Simulation summary

- AlTa3Si5 (11-1) surface [C2]: GGA-PBEsol surface energy 2.4 J/m2